DFT results

| crystal | functional | remark | Co-C distance in the transition state (breaking bond) [Å] | magnitude of the transition state's imaginary frequency (rigid slab) [cm-1] | net Bader charge on the adsorbate in the transition state [e] | zero-point correction to the forward barrier [eV] |
|---|---|---|---|---|---|---|
| Co(CH₂CHCH₂)(CO)₃(ads) → Co(CO)₃(ads) + CH₂CHCH₂(ads) on CoSi₂(111) with Si termination | rev-vdW-DF2 | DFT didn't follow the whole path | 2.06 | 53 | -0.01 | -0.04 |